DFT results

[AMSET without the carriers' screening of phonons (r²SCAN's bands fitted to HSE06's, with spin-orbit coupling)] Al2SiTe [I-42d]: mobility of holes at 600 K by AMSET = 61 cm²/(V s), peak power factor with holes at 600 K by AMSET = 32.1 μW/(cm K²), Seebeck coefficient with 10¹⁹ holes per cm³ at 600 K by AMSET = 387 μV/K, peak figure of merit with holes at 600 K for an assumed lattice = 0.87, mobility of holes at 600 K by AMSET along the second-best axis = 66 cm²/(V s), rate at which polar phonons scatter holes in the pure crystal at 600 K = 45.3 per ps
[DFT-r2SCAN] ScInTe3 [Cmc21]: electron-phonon coupling λ with 0.1 holes per atom in r2SCAN = 0.30, logarithmic mean energy of the phonons that couple with 0.1 holes per atom in r2SCAN = 6.9 meV, superconducting temperature by anisotropic theory with 0.1 holes per atom in r2SCAN = 0.0 K, superconducting temperature with 0.1 holes per atom in r2SCAN = 0.0 K
[Boltzmann equation in r²SCAN] Mn2ScO6 (manganese scandium oxide) [P-31m, trigonal] (remark: without scattering by electrons or spins; metallic, and in good metals electrons carry most of the heat; the lattice part leaves out scattering by electrons, so may be too high): ratio of the best direction's lattice thermal conductivity to the worst's at 300 K by the Boltzmann equation in r2SCAN = 1.63, lattice thermal conductivity in its worst direction at 300 K by the Boltzmann equation in r2SCAN = 7.05 W/(m K), mean lattice thermal conductivity at 300 K by the Boltzmann equation in r2SCAN = 10.02 W/(m K)
[DFT-HSE06] orthorhombic PdSe2 [Pbca, orthorhombic]: calculated least direct gap = 1.24 eV